{"formula": "Mn₂Si₂Th", "sg": "I4/mmm", "xc": "DFT (PBE)", "ΔHf [eV per atom]": -0.61}